r2SCAN predicts that Al8Cu4Dy (space group I4/mmm) has a lightness (L*) of 84, an a* (CIELAB colour) of 0.00, a b* of -1 and a chroma C* of 1.
r2SCAN gives Ti$_{4}$C$_{2}$BiS (space group P$\bar{6}$m2) an average Bader volume per Ti atom of 9.4 Å3, an average Bader volume per C atom of 14.2 Å3, an average Bader volume per Bi atom of 27.9 Å3 and an average Bader volume per S atom of 19.4 Å3.
r2SCAN shifted to the HSE06 gap gives K$_{4}$Ag$_{3}$O$_{6}$ (space group C2/m) a refractive index at 589 nm in a direction 6° from the a axis of 1.82, a refractive index at 589 nm nearly normal to the ab plane of 2.22 and a refractive index n along [010] at λ = 589 nm of 2.28.
r2SCAN gives Y$_{6}$Ag$_{2}$Zn (space group Immm) a ΔE$_{f}$ of -0.18 eV/atom.
r2SCAN+U predicts that Fe10O9F11 (space group Pm) has an average Fe Bader charge of 1.95 e, an average O Bader charge of -1.20 e and an average F Bader charge of -0.79 e.
r2SCAN+rVV10 predicts that Pb$_{2}$TeSe (space group R$\bar{3}$m) has an EFG V$_{zz}$ (Pb) of -0.176 ×10²¹ V/m², a η$_{Q}$(Pb) of 0.00, an EFG V$_{zz}$ (Te) of 4.47 ×10²¹ V/m², a η$_{Q}$(Te) of 0.00, an EFG V$_{zz}$ (Se) of -3.23 ×10²¹ V/m² and a η$_{Q}$(Se) of 0.00.
r2SCAN+rVV10 gives C28H26N4O6 (space group P-1) a ΔE$_{hull}$ of 273 meV atom⁻¹, an atomisation energy per atom of 5.02 eV/atom and a ρ$_{calc}$ of 1.35 g/cc.
r2SCAN+U gives Ca2CrO4Cl (space group Pbcm) an elastic modulus c$_{11}$ of 112 GPa, an elastic modulus c$_{12}$ of 35.1 GPa, an elastic modulus c$_{13}$ of 21.4 GPa, an elastic modulus c$_{22}$ of 142 GPa, an elastic modulus c$_{23}$ of 40.9 GPa and an elastic modulus c$_{33}$ of 130 GPa.
r2SCAN+U shifted to the HSE06 gap predicts that MgNiCo3O8 (space group R-3m) has a static refractive index n(0) of 2.59, a high-frequency dielectric constant of 6.72, a refractive index n (λ = 589 nm) of 3.54, a double refraction at long wavelengths of 0.527, a birefringence value (Δn) at λ = 589 nm of 1.506 and a direct absorption onset at α = 1 μm⁻¹ of 2.10 eV.
r2SCAN gives RbMgH3 (space group R-3m) an electron mass m* in the basal (ab) plane of 0.40 m_e and an electron mass parallel to the c-axis of 0.47 m_e.
r2SCAN gives Sc$_{3}$InN$_{2}$ (space group P6$_{3}$/mmc) an elastic modulus c$_{11}$ of 273 GPa, an elastic modulus c$_{12}$ of 77.1 GPa, an elastic modulus c$_{13}$ of 53.7 GPa, an elastic modulus c$_{33}$ of 255 GPa and an elastic modulus c$_{44}$ of 81.5 GPa.
r2SCAN predicts that CaNi2Al3 (space group Cmcm) has a dip position in the reflection spectrum of 550 nm and a dip reflectivity R$_{dip}$ of 44 %.
r2SCAN predicts that TaNbO$_{4}$ (space group I4$_{1}$md) has an energy separation ΔE to the next valence band of 0.00 eV.
r2SCAN predicts that Sc$_{4}$Pd$_{3}$Au (space group R$\bar{3}$m) (remark: metallic, and in good metals electrons carry most of the heat) has a B/G ratio of 3.12, a longitudinal wave velocity of 4.64 km s⁻¹, a transverse sound velocity of 2.20 km s⁻¹, an average elastic wave velocity v$_{m}$ of 2.48 km s⁻¹, a Θ$_{D}$ of 280 K and a theoretical minimum κ$_{L}$ of 0.73 W/(m K).
r2SCAN predicts that LaMgAl (space group P6$_{3}$/mmc) has a lanthanum 5d occupation number per atom of 2.8, an occupied La 5d band centre relative to E$_{F}$ of -1.53 eV, a lanthanum 4f occupation number per atom of 0.1, an occupied La 4f band centre relative to E$_{F}$ of -0.84 eV, an aluminum 3p occupation number per atom of 2.5 and an occupied Al 3p band centre relative to E$_{F}$ of -1.37 eV.
r2SCAN gives Ni$_{9}$Al$_{2}$Sn (space group P4/mmm) a nearest-neighbour bond length d(Ni–Al) of 2.48 angstrom, a Ni–Ni nearest-neighbor distance of 2.48 angstrom and a nearest-neighbour bond length d(Ni–Sn) of 2.54 angstrom.
r2SCAN+U predicts that FeCrF5 (space group P-1) has a Weiss temperature of -63 K.
r2SCAN+rVV10 gives Sc$_{5}$SiTe$_{5}$ (space group C2/m) (remark: metallic, and in good metals electrons carry most of the heat) a B/G ratio of 1.50, a longitudinal wave velocity of 4.70 km s⁻¹, a transverse sound velocity of 2.79 km s⁻¹, an average elastic wave velocity v$_{m}$ of 3.09 km s⁻¹, a Θ$_{D}$ of 310 K and a theoretical minimum κ$_{L}$ of 0.65 W/(m K).
r2SCAN predicts that Zr$_{2}$CuSb$_{3}$ (space group P$\bar{4}$m2) has a ħω_p (intraband, unscreened) of 3.58 eV, a lowest unscreened intraband plasma energy over electric-field directions of 1.79 eV, a first (lowest) plasmon energy of 16.81 eV, a solar absorptance α$_{s}$ (opaque) of 49 %, a light transmittance τ$_{v}$ of a 10 nm layer of 31 % and an energy width ΔE of the hyperbolic window of 0.06 eV.
r2SCAN gives Ti$_{6}$PtGa (space group Pm$\bar{3}$) a ħω_p of 2.89 eV, a Fermi-surface rms average of v$_{F}$ of 2.22 ×10⁵ m/s, a figure of merit ρ$_{0λ}$ of 14.1 ×10⁻¹⁶ Ω m² and a spin polarisation of the current of 7 %.
r2SCAN gives Tl$_{4}$UO$_{5}$ (space group I4/m) an energy separation ΔE to the next valence band of 0.51 eV.
r2SCAN+U+rVV10 gives Cs$_{3}$MnBr$_{7}$ (space group P4/mbm) a hole effective mass in the ab plane of 4.3 m_e and a hole effective mass along the c axis of 3.5 m_e.
r2SCAN+U+rVV10 predicts that Cs2CuMnI6 (space group I4/mmm) has an electron effective mass of 0.90 m_e.
r2SCAN+U+rVV10 gives MgMoF$_{6}$ (space group C2/m) an in-plane effective electron mass m*$_{e}$,∥ of 23 m_e, an electron effective mass m$_{n}$* (density of states) of 22 m_e, an effective density of states in the conduction band at 300 K of 2.6e+21 cm^-3, an energy of the next same-spin conduction band above the lowest conduction band of 1.14 eV, a m$_{h}$* of 14 m_e and a hole eff. mass (in-plane) of 9.4 m_e.